free-standing (111) slab of nonpolar orthorhombic (Pbcn) Hf0.5Zr0.5O2 with 8 cation layers, indexed on a 4.9 × 5.7 × 5.2 Å cell, Hf and Zr in alternate planes, bare
functional: r2SCAN+rVV10
remark: not checked against measurements; it may have no barrier to the lower form; only metastable; the k-mesh can miss a band edge
electron affinity from the bulk band edge for the surface with the higher vacuum level: 2.69 eV
bulk-referenced electron affinity (lower-vacuum-level side): 2.44 eV

free-standing (0001) film of 4 cation layers cut from hexagonal (P-3m1) La2O3, indexed on a 3.9 × 3.9 × 6.1 Å cell, at -2% biaxial strain, bare
functional: r2SCAN+rVV10
remark: not checked against measurements; the k-mesh can miss a band edge
χ (bulk CBM, two-surface average): 1.70 eV